Relaxed structures from a DFT study of the aqueous cleavage of the Ge-Si bond of GeH2(SiH3)-SiH3 (a cluster model of SiGe) by water; 6 further explicit waters

They can include metastable forms and fragments. Learned potentials proposed many of the starting structures.

The reactants' complex (1 Ge, 22 H, 7 O and 2 Si atoms, singlet), relaxed in B3LYP-D4 in a continuum of water:
32
pbc="F F F"
Si -1.374 -2.862 1.187
Ge -0.439 -0.694 1.561
Si 1.723 -0.85 2.567
O 1.483 2.881 0.912
O -1.153 2.181 -1.645
O 1.878 -1.142 -1.612
O 1.57 1.544 -1.492
O -0.566 -2.062 -2.379
O -1.255 3.059 1.021
O -2.48 -0.185 -1.862
H -0.403 -3.726 0.467
H -2.623 -2.777 0.387
H -1.693 -3.504 2.489
H -1.381 0.123 2.474
H -0.316 0.06 0.229
H 2.287 0.498 2.844
H 2.648 -1.559 1.642
H 1.663 -1.607 3.844
H 1.912 2.365 1.611
H 1.595 2.35 0.087
H -0.195 1.956 -1.672
H -1.286 2.512 -0.726
H 0.988 -1.502 -1.864
H 2.087 -1.55 -0.758
H 1.714 0.559 -1.517
H 2.177 1.914 -2.151
H -0.589 -2.213 -3.336
H -1.268 -1.382 -2.208
H -1.587 2.319 1.553
H -0.27 2.99 1.087
H -2.838 -0.381 -0.983
H -2.009 0.685 -1.757

The products' complex (1 Ge, 22 H, 7 O and 2 Si atoms, singlet), relaxed in B3LYP-D4 in a continuum of water:
32
pbc="F F F"
Si 1.192 2.873 -1.562
Ge 0.239 2.505 0.605
Si -3.378 0.8 -1.068
O 0.128 0.689 0.862
O -0.304 -0.852 -1.429
O 2.394 -1.05 -1.752
O 2.453 -0.759 0.948
O -1.245 -0.728 2.711
O 0.661 -2.647 2.018
O -0.617 -3.361 -0.301
H 0.345 2.235 -2.599
H 1.286 4.331 -1.831
H 2.551 2.277 -1.608
H -1.223 2.96 0.745
H 1.093 3.066 1.761
H -4.628 1.586 -0.9
H -2.339 1.665 -1.673
H -3.652 -0.355 -1.957
H 1.018 0.269 0.961
H -1.136 -0.315 3.581
H -0.498 -1.748 -1.066
H -0.266 -0.273 -0.634
H 1.405 -0.957 -1.744
H 2.718 -0.279 -2.243
H 3.296 -0.445 1.309
H 2.584 -0.858 -0.031
H -0.809 -0.106 2.073
H -2.928 0.317 0.258
H -0.015 -2.028 2.379
H 1.369 -2.051 1.687
H -1.526 -3.598 -0.062
H -0.168 -3.163 0.562

An intermediate (1 Ge, 22 H, 7 O and 2 Si atoms, singlet), relaxed in B3LYP-D4 in a continuum of water:
32
pbc="F F F"
Si 2.024 -3.302 -1.467
Ge -0.292 -2.952 -0.997
Si -3.121 0.194 0.521
O -0.318 -1.219 -0.382
O 0.448 3.014 0.999
O -0.997 2.728 -1.104
O 1.223 -0.516 1.705
O 2.356 1.511 0.198
O 0.716 0.745 -1.895
O -0.45 1.379 2.764
H 2.242 -4.677 -1.982
H 2.812 -3.111 -0.223
H 2.471 -2.318 -2.486
H -0.864 -3.84 0.126
H -1.215 -3.008 -2.231
H -3.05 0.801 1.928
H -3.35 1.528 -0.201
H -4.586 -0.217 0.59
H 0.332 -0.041 -1.417
H -1.247 -0.89 -0.129
H -0.189 2.961 0.19
H 0.032 2.424 1.733
H -0.447 2.018 -1.522
H -1.837 2.291 -0.864
H 0.667 -0.872 0.959
H 1.597 -1.287 2.157
H 1.283 2.484 0.694
H 2.158 0.741 0.782
H 0.888 0.455 -2.803
H 1.953 1.25 -0.664
H 0.119 0.611 2.504
H -1.358 1.115 2.52

An intermediate (1 Ge, 22 H, 7 O and 2 Si atoms, singlet), relaxed in B3LYP-D4 in a continuum of water:
32
pbc="F F F"
Si 1.657 2.207 2.251
Ge 0.851 2.781 0.07
Si -1.143 -0.494 3.464
O 0.209 1.186 -0.73
O -0.423 1.002 -3.504
O 0.272 -1.606 -3.085
O -1.508 -2.297 -1.122
O -1.837 0.103 0.207
O 0.375 -2.344 0.957
O 1.727 -0.816 -0.861
H 2.281 0.865 2.185
H 2.674 3.219 2.634
H 0.541 2.222 3.223
H 1.919 3.205 -0.948
H -0.398 3.668 -0.002
H -1.762 0.772 4.041
H -1.989 -1.5 4.241
H 0.09 -0.537 4.358
H 0.894 0.39 -0.774
H -0.676 0.771 -0.316
H 0.188 1.525 -4.047
H -0.209 1.245 -2.579
H 0.029 -0.697 -3.394
H 0.484 -2.12 -3.879
H -0.941 -2.135 -1.915
H -2.213 -2.898 -1.407
H -1.843 -0.762 -0.271
H -1.593 -0.131 1.152
H -0.332 -2.504 0.294
H -0.051 -1.723 1.599
H 1.385 -1.212 -1.696
H 1.342 -1.386 -0.145
